DFT results

Task: estimate the HSEsol result for TlIF6 (R-3m, rhombohedral).
Answer: calculated Eg 4.76 eV

Q: What does HSE06 give for Zr6C2O (P42/mnm) (on the lattice of Ti6C2O)?
A: The calculated Eg is 0.00 eV.

Task: estimate the HSE06 result for Ag3BrI2 (Imm2).
Answer: calculated Eg 2.38 eV

Task: estimate the r²SCAN result for SrCa2PbTe4 (P2/m, monoclinic).
Answer: calculated Eg 2.47 eV

Q: What does r²SCAN give for SnS2 (tin disulfide) (R-3m, rhombohedral)?
A: The calculated Eg is 1.71 eV.
Experimentally, SnS2 (P-3m1) has a band gap of 2.2 eV (298 K, direct).

Task: estimate the vdW-DF-C09 result for Cu4Zn5 (I4/mmm) (+2% biaxial strain in the (001) plane).
Answer: calculated Eg 0.00 eV

Q: What does r2SCAN+rVV10 give for Rh2Ag3 (R-3m, rhombohedral) (at 4 GPa)?
A: The calculated Eg is 0.00 eV.

Q: What does HSE06 give for USSe (Pnma, orthorhombic) (+1.5% axial strain along [100] at fixed cross-section) (remark: doubtful)?
A: The calculated Eg is 0.27 eV.

Task: estimate the r²SCAN result for BaAg2GaSe4 (I-42m, tetragonal).
Answer: calculated Eg 0.00 eV

Q: What does HSE06 give for Ca3Sc2O6 (I4/mmm, tetragonal)?
A: The calculated Eg is 4.42 eV.

Task: estimate the DSH result for Ca5P8 (C2/m) (+2% biaxial strain in the (001) plane).
Answer: calculated Eg 2.05 eV

Task: estimate the HSE06 result for Cs4Mg2SnSi (Amm2, orthorhombic).
Answer: calculated Eg 0.67 eV